Simulation summary

1. Si9 V4 (C222): a learned potential, on slabs that it relaxed and DFT didn't Wulff-averaged surface energy from slabs optimized by a machine learning interatomic potential without DFT relaxation 1.97 J/m2, percentage area of the dominant form in the equilibrium habit, from slabs optimised with a machine-learned interatomic potential and not DFT 30 %, flatness of the Wulff construction from slabs optimized with a machine-learned interatomic potential and not with DFT 1.3, elongation of the Wulff polyhedron based on surface slabs relaxed by a machine-learned force field instead of DFT 1.02, Wulff shape sphericity (MLIP-relaxed slabs, no DFT relaxation) 0.93
2. Ge1 Mg3 Ru8 V4 (Pm-3m): a learned potential, on slabs that it relaxed and DFT didn't Wulff-averaged surface energy from slabs optimized by a machine learning interatomic potential without DFT relaxation 2.78 J/m2, percentage area of the dominant form in the equilibrium habit, from slabs optimised with a machine-learned interatomic potential and not DFT 62 %, flatness of the Wulff construction from slabs optimized with a machine-learned interatomic potential and not with DFT 1, elongation of the Wulff polyhedron based on surface slabs relaxed by a machine-learned force field instead of DFT 1, Wulff shape sphericity (MLIP-relaxed slabs, no DFT relaxation) 0.96
3. K2O2 (P-62m): a learned potential, on slabs that it relaxed and DFT didn't Wulff-averaged surface energy from slabs optimized by a machine learning interatomic potential without DFT relaxation 0.47 J/m2, percentage area of the dominant form in the equilibrium habit, from slabs optimised with a machine-learned interatomic potential and not DFT 51 %, flatness of the Wulff construction from slabs optimized with a machine-learned interatomic potential and not with DFT 1, elongation of the Wulff polyhedron based on surface slabs relaxed by a machine-learned force field instead of DFT 1.05, Wulff shape sphericity (MLIP-relaxed slabs, no DFT relaxation) 0.94
4. In1 N1 Pd2 Zr3 (Fd-3m): a learned potential, on slabs that it relaxed and DFT didn't Wulff-averaged surface energy from slabs optimized by a machine learning interatomic potential without DFT relaxation 2.16 J/m2, percentage area of the dominant form in the equilibrium habit, from slabs optimised with a machine-learned interatomic potential and not DFT 32 %, flatness of the Wulff construction from slabs optimized with a machine-learned interatomic potential and not with DFT 1, elongation of the Wulff polyhedron based on surface slabs relaxed by a machine-learned force field instead of DFT 1, Wulff shape sphericity (MLIP-relaxed slabs, no DFT relaxation) 0.98
5. cubic tin tungstate: a learned potential, on slabs that it relaxed and DFT didn't Wulff-averaged surface energy from slabs optimized by a machine learning interatomic potential without DFT relaxation 0.36 J/m2, percentage area of the dominant form in the equilibrium habit, from slabs optimised with a machine-learned interatomic potential and not DFT 45 %, flatness of the Wulff construction from slabs optimized with a machine-learned interatomic potential and not with DFT 1, elongation of the Wulff polyhedron based on surface slabs relaxed by a machine-learned force field instead of DFT 1, Wulff shape sphericity (MLIP-relaxed slabs, no DFT relaxation) 0.93
6. Be15 Se17 (Cmm2): a learned potential, on slabs that it relaxed and DFT didn't Wulff-averaged surface energy from slabs optimized by a machine learning interatomic potential without DFT relaxation 0.33 J/m2, percentage area of the dominant form in the equilibrium habit, from slabs optimised with a machine-learned interatomic potential and not DFT 67 %, flatness of the Wulff construction from slabs optimized with a machine-learned interatomic potential and not with DFT 4.21, elongation of the Wulff polyhedron based on surface slabs relaxed by a machine-learned force field instead of DFT 1.09, Wulff shape sphericity (MLIP-relaxed slabs, no DFT relaxation) 0.65
7. PrAlO3 (Pm-3m): a learned potential, on slabs that it relaxed and DFT didn't Wulff-averaged surface energy from slabs optimized by a machine learning interatomic potential without DFT relaxation 1.90 J/m2, percentage area of the dominant form in the equilibrium habit, from slabs optimised with a machine-learned interatomic potential and not DFT 66 %, flatness of the Wulff construction from slabs optimized with a machine-learned interatomic potential and not with DFT 1, elongation of the Wulff polyhedron based on surface slabs relaxed by a machine-learned force field instead of DFT 1, Wulff shape sphericity (MLIP-relaxed slabs, no DFT relaxation) 0.97
8. O24 Sr8 Ti7 (P-1): a learned potential, on slabs that it relaxed and DFT didn't Wulff-averaged surface energy from slabs optimized by a machine learning interatomic potential without DFT relaxation 0.97 J/m2, percentage area of the dominant form in the equilibrium habit, from slabs optimised with a machine-learned interatomic potential and not DFT 53 %, flatness of the Wulff construction from slabs optimized with a machine-learned interatomic potential and not with DFT 1.96, elongation of the Wulff polyhedron based on surface slabs relaxed by a machine-learned force field instead of DFT 1.14, Wulff shape sphericity (MLIP-relaxed slabs, no DFT relaxation) 0.79
9. Ge20 I4 Sb3 (Pm-3n), face: (1 0 0): a learned potential, on slabs that it relaxed and DFT didn't Wulff-averaged surface energy from slabs optimized by a machine learning interatomic potential without DFT relaxation 0.72 J/m2, percentage area of the dominant form in the equilibrium habit, from slabs optimised with a machine-learned interatomic potential and not DFT 77 %, flatness of the Wulff construction from slabs optimized with a machine-learned interatomic potential and not with DFT 1, elongation of the Wulff polyhedron based on surface slabs relaxed by a machine-learned force field instead of DFT 1, Wulff shape sphericity (MLIP-relaxed slabs, no DFT relaxation) 0.91, {100} contribution to the surface area of the equilibrium crystal shape (ECS), from slabs optimized with an ML potential rather than DFT 20 %
10. Li3Cu3P2Se8 (I-43m): a learned potential, on slabs that it relaxed and DFT didn't Wulff-averaged surface energy from slabs optimized by a machine learning interatomic potential without DFT relaxation 0.40 J/m2, percentage area of the dominant form in the equilibrium habit, from slabs optimised with a machine-learned interatomic potential and not DFT 53 %, flatness of the Wulff construction from slabs optimized with a machine-learned interatomic potential and not with DFT 1, elongation of the Wulff polyhedron based on surface slabs relaxed by a machine-learned force field instead of DFT 1, Wulff shape sphericity (MLIP-relaxed slabs, no DFT relaxation) 0.95
11. Bi2 O4 Sr1 (P4_2/mbc): a learned potential, on slabs that it relaxed and DFT didn't Wulff-averaged surface energy from slabs optimized by a machine learning interatomic potential without DFT relaxation 0.48 J/m2, percentage area of the dominant form in the equilibrium habit, from slabs optimised with a machine-learned interatomic potential and not DFT 31 %, flatness of the Wulff construction from slabs optimized with a machine-learned interatomic potential and not with DFT 1, elongation of the Wulff polyhedron based on surface slabs relaxed by a machine-learned force field instead of DFT 1.2, Wulff shape sphericity (MLIP-relaxed slabs, no DFT relaxation) 0.95
12. F4 Rb1 V1 (P-62m): a learned potential, on slabs that it relaxed and DFT didn't Wulff-averaged surface energy from slabs optimized by a machine learning interatomic potential without DFT relaxation 0.37 J/m2, percentage area of the dominant form in the equilibrium habit, from slabs optimised with a machine-learned interatomic potential and not DFT 69 %, flatness of the Wulff construction from slabs optimized with a machine-learned interatomic potential and not with DFT 1, elongation of the Wulff polyhedron based on surface slabs relaxed by a machine-learned force field instead of DFT 1.76, Wulff shape sphericity (MLIP-relaxed slabs, no DFT relaxation) 0.89
13. K1 P5 Si25 (Imm2): a learned potential, on slabs that it relaxed and DFT didn't Wulff-averaged surface energy from slabs optimized by a machine learning interatomic potential without DFT relaxation 0.53 J/m2, percentage area of the dominant form in the equilibrium habit, from slabs optimised with a machine-learned interatomic potential and not DFT 75 %, flatness of the Wulff construction from slabs optimized with a machine-learned interatomic potential and not with DFT 5.44, elongation of the Wulff polyhedron based on surface slabs relaxed by a machine-learned force field instead of DFT 1.03, Wulff shape sphericity (MLIP-relaxed slabs, no DFT relaxation) 0.59
14. Li2IrGe (F-43m): a learned potential, on slabs that it relaxed and DFT didn't Wulff-averaged surface energy from slabs optimized by a machine learning interatomic potential without DFT relaxation 1.01 J/m2, percentage area of the dominant form in the equilibrium habit, from slabs optimised with a machine-learned interatomic potential and not DFT 94 %, flatness of the Wulff construction from slabs optimized with a machine-learned interatomic potential and not with DFT 1, elongation of the Wulff polyhedron based on surface slabs relaxed by a machine-learned force field instead of DFT 1, Wulff shape sphericity (MLIP-relaxed slabs, no DFT relaxation) 0.87
15. Pt4CdTlB2 (I-42m), face: (0 0 1): a learned potential, on slabs that it relaxed and DFT didn't Wulff-averaged surface energy from slabs optimized by a machine learning interatomic potential without DFT relaxation 1.18 J/m2, percentage area of the dominant form in the equilibrium habit, from slabs optimised with a machine-learned interatomic potential and not DFT 66 %, flatness of the Wulff construction from slabs optimized with a machine-learned interatomic potential and not with DFT 1.76, elongation of the Wulff polyhedron based on surface slabs relaxed by a machine-learned force field instead of DFT 1, Wulff shape sphericity (MLIP-relaxed slabs, no DFT relaxation) 0.87, {001} contribution to the surface area of the equilibrium crystal shape (ECS), from slabs optimized with an ML potential rather than DFT 24 %
16. MgCuP (Pnma): a learned potential, on slabs that it relaxed and DFT didn't Wulff-averaged surface energy from slabs optimized by a machine learning interatomic potential without DFT relaxation 1.05 J/m2, percentage area of the dominant form in the equilibrium habit, from slabs optimised with a machine-learned interatomic potential and not DFT 27 %, flatness of the Wulff construction from slabs optimized with a machine-learned interatomic potential and not with DFT 1, elongation of the Wulff polyhedron based on surface slabs relaxed by a machine-learned force field instead of DFT 1.2, Wulff shape sphericity (MLIP-relaxed slabs, no DFT relaxation) 0.94
17. N1 Na2 Ni2 (P4/mmm), face: (0 0 1): a learned potential, on slabs that it relaxed and DFT didn't Wulff-averaged surface energy from slabs optimized by a machine learning interatomic potential without DFT relaxation 0.12 J/m2, percentage area of the dominant form in the equilibrium habit, from slabs optimised with a machine-learned interatomic potential and not DFT 97 %, flatness of the Wulff construction from slabs optimized with a machine-learned interatomic potential and not with DFT 1.12, elongation of the Wulff polyhedron based on surface slabs relaxed by a machine-learned force field instead of DFT 1, Wulff shape sphericity (MLIP-relaxed slabs, no DFT relaxation) 0.86, {001} contribution to the surface area of the equilibrium crystal shape (ECS), from slabs optimized with an ML potential rather than DFT 0.00 %
18. C2 Hf1 In2 Ti2 (R-3m): a learned potential, on slabs that it relaxed and DFT didn't Wulff-averaged surface energy from slabs optimized by a machine learning interatomic potential without DFT relaxation 1.30 J/m2, percentage area of the dominant form in the equilibrium habit, from slabs optimised with a machine-learned interatomic potential and not DFT 52 %, flatness of the Wulff construction from slabs optimized with a machine-learned interatomic potential and not with DFT 1.98, elongation of the Wulff polyhedron based on surface slabs relaxed by a machine-learned force field instead of DFT 1, Wulff shape sphericity (MLIP-relaxed slabs, no DFT relaxation) 0.80
19. Fe5As4 (I4/m): a learned potential, on slabs that it relaxed and DFT didn't Wulff-averaged surface energy from slabs optimized by a machine learning interatomic potential without DFT relaxation 1.05 J/m2, percentage area of the dominant form in the equilibrium habit, from slabs optimised with a machine-learned interatomic potential and not DFT 54 %, flatness of the Wulff construction from slabs optimized with a machine-learned interatomic potential and not with DFT 1, elongation of the Wulff polyhedron based on surface slabs relaxed by a machine-learned force field instead of DFT 1.44, Wulff shape sphericity (MLIP-relaxed slabs, no DFT relaxation) 0.89
20. Bi2 O11 Si4 (P4_2/m): a learned potential, on slabs that it relaxed and DFT didn't Wulff-averaged surface energy from slabs optimized by a machine learning interatomic potential without DFT relaxation 0.60 J/m2, percentage area of the dominant form in the equilibrium habit, from slabs optimised with a machine-learned interatomic potential and not DFT 81 %, flatness of the Wulff construction from slabs optimized with a machine-learned interatomic potential and not with DFT 1, elongation of the Wulff polyhedron based on surface slabs relaxed by a machine-learned force field instead of DFT 2.48, Wulff shape sphericity (MLIP-relaxed slabs, no DFT relaxation) 0.77
21. Cu1 In2 Na1 S4 (I-42m), face: (0 0 1): a learned potential, on slabs that it relaxed and DFT didn't Wulff-averaged surface energy from slabs optimized by a machine learning interatomic potential without DFT relaxation 0.53 J/m2, percentage area of the dominant form in the equilibrium habit, from slabs optimised with a machine-learned interatomic potential and not DFT 39 %, flatness of the Wulff construction from slabs optimized with a machine-learned interatomic potential and not with DFT 1.42, elongation of the Wulff polyhedron based on surface slabs relaxed by a machine-learned force field instead of DFT 1, Wulff shape sphericity (MLIP-relaxed slabs, no DFT relaxation) 0.89, {001} contribution to the surface area of the equilibrium crystal shape (ECS), from slabs optimized with an ML potential rather than DFT 27 %
22. Heusler Pd2HfSn: a learned potential, on slabs that it relaxed and DFT didn't Wulff-averaged surface energy from slabs optimized by a machine learning interatomic potential without DFT relaxation 1.79 J/m2, percentage area of the dominant form in the equilibrium habit, from slabs optimised with a machine-learned interatomic potential and not DFT 38 %, flatness of the Wulff construction from slabs optimized with a machine-learned interatomic potential and not with DFT 1, elongation of the Wulff polyhedron based on surface slabs relaxed by a machine-learned force field instead of DFT 1, Wulff shape sphericity (MLIP-relaxed slabs, no DFT relaxation) 0.97
23. AlSi6 (P-3m1): a learned potential, on slabs that it relaxed and DFT didn't Wulff-averaged surface energy from slabs optimized by a machine learning interatomic potential without DFT relaxation 1.17 J/m2, percentage area of the dominant form in the equilibrium habit, from slabs optimised with a machine-learned interatomic potential and not DFT 37 %, flatness of the Wulff construction from slabs optimized with a machine-learned interatomic potential and not with DFT 1.5, elongation of the Wulff polyhedron based on surface slabs relaxed by a machine-learned force field instead of DFT 1, Wulff shape sphericity (MLIP-relaxed slabs, no DFT relaxation) 0.90
24. Na2Sr4Be5Si5 (R3m): a learned potential, on slabs that it relaxed and DFT didn't Wulff-averaged surface energy from slabs optimized by a machine learning interatomic potential without DFT relaxation 0.39 J/m2, percentage area of the dominant form in the equilibrium habit, from slabs optimised with a machine-learned interatomic potential and not DFT 74 %, flatness of the Wulff construction from slabs optimized with a machine-learned interatomic potential and not with DFT 5.58, elongation of the Wulff polyhedron based on surface slabs relaxed by a machine-learned force field instead of DFT 1, Wulff shape sphericity (MLIP-relaxed slabs, no DFT relaxation) 0.59